{"compound": "Ba-doped rock-salt SrO (1 Ba replacing Sr in 16 formula units)", "system": "Im-3m, σij = 0, pseudocubic apc ≤ bpc ≤ cpc", "method": "PBEsol on r2SCAN+rVV10 geometries", "remark": "not checked against measurements", "a-axis Born effective charge averaged over the Sr atoms [e]": 2.45, "⟨Z*bb⟩ of Sr [e]": 2.45, "average Born effective charge of Sr along the c axis [e]": 2.45, "a-axis Born effective charge averaged over the Ba atoms [e]": 2.74, "⟨Z*bb⟩ of Ba [e]": 2.74, "average Born effective charge of Ba along the c axis [e]": 2.74}
{"compound": "perovskite-phase SrZrO3 with La occupying 1 of the Sr sites and N occupying 1 of the O sites in 8 formula units", "system": "most stable configuration found, stress-free, Pm symmetry, pseudocubic setting (a ≤ b ≤ c)", "method": "PBEsol on r2SCAN+rVV10 geometries", "remark": "not checked against measurements", "a-axis Born effective charge averaged over the Sr atoms [e]": 2.51, "⟨Z*bb⟩ of Sr [e]": 2.57, "average Born effective charge of Sr along the c axis [e]": 2.47, "a-axis Born effective charge averaged over the La atoms [e]": 4.30, "⟨Z*bb⟩ of La [e]": 3.88, "average Born effective charge of La along the c axis [e]": 3.52}